Simulation summary

Compound & Symmetry & System & Theory & Remark & Result \\
\hline
TaF$_{5}$ + H$_{2}$O$_{2}$ → Ta(OOH)F$_{4}$ + HF (gas-phase protonolysis) & - & - & transition-state theory with Eckart tunneling on ωB97M-V//ωB97X-D3(BJ) & this method missed its lab check on rates & log10 rate constant (cm3 molecule-1 s-1, 100 °C, high-P limit) -16.2; log10 rate constant (cm3 molecule-1 s-1, 200 °C, high-P limit) -15.7; log10 rate constant (cm3 molecule-1 s-1, 300 °C, high-P limit) -15.3; log10 rate constant (cm3 molecule-1 s-1, 400 °C, high-P limit) -15.0 \\
β-Si3N4 & P63/m & Ti on Si's site & DD-RSH-CAM & this method missed its lab check on levels & emission linewidth at 300 K for hole capture by the -1 charge state 0.73 eV \\
gaseous SiMe(NH2)3 & - & name: triamino(methyl)silane & ωB97X-D3(BJ) & - & Hirshfeld charge of the silicon atom 0.45 e; Hirshfeld charge on the CH₃ ligand -0.10 e; net charge of each amido ligand from Hirshfeld population analysis -0.12 e \\
bare (001) surface of C54-TiSi$_{2}$ & - & I atom (bonded to Hf, and to Ti of the surface; one of 4 alike) of intact adsorbed HfI4, areal coverage of 0.64 per square nanometer & RPBE ΔSCF on r2SCAN+rVV10 geometries & its lab check passed, but had no case like this; the thin slab distorts; the surface is metastable, as it has a lower form & I 3d5/2 binding energy (referenced to the Fermi level, calibrated to one measured line) 619.77 eV \\
hole-induced peroxide defect in amorphous Ga$_{2}$O$_{3}$ (self-trapped holes, net charge +2) & - & charge +2, as a peroxide ion, with O bonded to Ga at 1.88 Å, Ga at 2.02 Å, and O bonded to Ga at 1.89 Å & DFT-r2SCAN & a learned potential made the glass & length of the O-O bond 1.485 Å; wavenumber of the highest harmonic normal mode of the defect in a frozen host 877 cm^-1; average partial charge of that oxygen from Bader analysis -0.69 e \\
La on the Hf sublattice at the 180° domain boundary on (010) in polar orthorhombic HfO$_{2}$ (Pca2_1, No. 29) & - & with the tetragonal pattern reversed and the polar layers in register, which is locally Pbca, charge -1, defect at (0, 0, 0) of the non-polar parent's cell, one defect per 53 Å² of wall, wall moving with oxygen staying in its cation tetrahedron & r2SCAN on r2SCAN+rVV10 geometries & not checked against measurements & domain-wall propagation barrier in the absence of the defect, at equal wall area 2.063 eV \\
short-circuited W(110)/Hf$_{0.5}$Zr$_{0.5}$O$_{2}$(001)/W(110) capacitor with a polar Pca2_1 film & - & 8 cation planes thick, ordered alloy, bcc W strained to fit the film, abrupt single-domain model, polarization counted from cubic fluorite, with 1/2 O removed for each outermost cation at its top interface, polarized away from the top interface, planes counted from the interface that the polarization points away from & r2SCAN+rVV10 & not checked against measurements & mean QTAIM charge of the cations in cation plane 1 2.32 e; mean QTAIM charge of the cations in cation plane 2 2.67 e; mean QTAIM charge of the cations in cation plane 3 2.67 e; mean QTAIM charge of the cations in cation plane 4 2.67 e; mean QTAIM charge of the cations in cation plane 5 2.67 e; mean QTAIM charge of the cations in cation plane 6 2.67 e \\
gaseous Al(OMe)2 & - & name: dimethoxoaluminium & ωB97M-V without VV10//ωB97X-D3(BJ) & not checked against measurements & static electronic polarizability (α$_{xx}$ + α$_{yy}$ + α$_{zz}$)/3 10.2 Å³ \\